Calculated properties

compound; symmetry; case; method; result
AlIn₃As₄; No. 115; -; r²SCAN; "unit-cell edge length a 4.240 Å; lattice parameter c 12.00 Å"
Nb2VRh; P42/mmc; Mo substituting for V, 1 in 8; r²SCAN; "unit-cell edge length a 5.055 Å; lattice parameter c 5.003 Å; average distance from the impurity site to the 14 nearest atoms 2.940 Å; relative change in mean atomic volume 0.359 %"
Zr₃Se₄; No. 12; -; r²SCAN; "unit-cell edge length a 14.44 Å; unit-cell parameter b 3.692 Å; lattice parameter c 6.737 Å; density ρ 6.124 g/cm3; average distance from each atom to its closest neighbor 2.705 Å; β angle of the conventional unit cell 117.1 deg"
VZr₃N₄; No. 166; Ti substituting for vanadium, substituted fraction x = 1/4; GGA-PBEsol; "unit-cell edge length a 3.159 Å; lattice parameter c 30.58 Å; average distance from the impurity site to the 6 nearest atoms 2.138 Å; relative change in mean atomic volume 0.569 %"